First-principles data

Pd12AuBi3 (P4/mmm), Ni substituting for Pd (site 2 of 5), 1 in 24 | r2SCAN | unit-cell parameter a: 4.050 Å | lattice constant c: 16.27 Å | ⟨d_NN⟩ (dopant site, 12-fold coordination): 2.837 Å | atomic volume change ΔΩ/Ω_0: -0.742 %
Ru2Co4Cu (P3m1) | PBEsol | unit-cell parameter a: 2.572 Å | lattice constant c: 28.31 Å
AlNiLaMg, (110)-oriented slab, about 8 Å thick (on the ordered crystal's own axes) | PBEsol | unit-cell parameter a: 5.335 Å | length of lattice vector b: 7.483 Å | mean NN distance: 2.521 Å | vertical distance between the top and bottom atoms: 6.954 Å
rhombohedral AlBiO3, In_Al, 1 in 8 | r2SCAN | unit-cell parameter a: 5.447 Å | lattice constant c: 13.55 Å | ⟨d_NN⟩ (dopant site, 6-fold coordination): 2.112 Å | atomic volume change ΔΩ/Ω_0: 4.297 %
SbBrCl3 (P1, #1) | r²SCAN+D3(BJ) | unit-cell parameter a: 6.808 Å | length of lattice vector b: 6.867 Å | lattice constant c: 7.628 Å
Al3Ni2Pt (P4/mmm, #123), Ga_Al (14-fold site), 1 in 12 | r2SCAN | unit-cell parameter a: 2.905 Å | lattice constant c: 8.990 Å | ⟨d_NN⟩ (dopant site, 14-fold coordination): 2.664 Å | atomic volume change ΔΩ/Ω_0: 0.094 %
CaAs2 (P21/m), Bi substituting for As (site 2 of 2), 1 in 16 | r2SCAN | unit-cell parameter a: 4.447 Å | length of lattice vector b: 3.810 Å | lattice constant c: 8.491 Å | ⟨d_NN⟩ (dopant site, 2-fold coordination): 2.756 Å | atomic volume change ΔΩ/Ω_0: 2.200 %
ordered W0.5Mo0.5STe (Pm, #6), P_Te (site 2 of 4), 1 in 8 | r²SCAN+rVV10 | unit-cell parameter a: 5.766 Å | length of lattice vector b: 3.332 Å | lattice constant c: 13.40 Å | ⟨d_NN⟩ (dopant site, 3-fold coordination): 2.421 Å | atomic volume change ΔΩ/Ω_0: -2.663 %